Simulation summary

Formula & Space group & Method & Result \\
\hline
Mo3V3Ta2 & Immm & DFT-r2SCAN & unscreened plasma frequency 6.45 eV; Fermi-surface rms average of v_F 5.11 ×10⁵ m/s; bulk resistivity × electron mean free path 6.51 ×10⁻¹⁶ Ω m²; smallest principal plasma frequency 5.55 eV; Drude plasma energy (maximum over directions) 7.39 eV; resistivity–mean free path product along the best axis 5.08 ×10⁻¹⁶ Ω m² \\
Sr2PtSn3 & Cm & DFT-r2SCAN & mean ε2 over 800–2500 nm (interband only, no Drude term) 30 \\
In2BiSrO6 & R3 & DFT-r2SCAN & distance between the nearest indium and oxygen atoms 2.13 angstrom; distance between the nearest bismuth and oxygen atoms 2.24 angstrom; distance between the nearest strontium and oxygen atoms 2.45 angstrom \\
Hf3Ir2Sn3 & P-62m & DFT-r2SCAN & density of states at the Fermi level 0.48 per eV per atom \\